[hybrid DFT (HSE06)] Sr2Au3Al (space group Pmm2, #25): mean atomic volume = 25.8 Å³ per atom
[hybrid DFT (HSE06)] Pb3Sn2S4Se (space group Imm2), neutral Sn vacancy (site 2 of 2), 30-atom cell, from the pure elements: formation enthalpy = 1.00 eV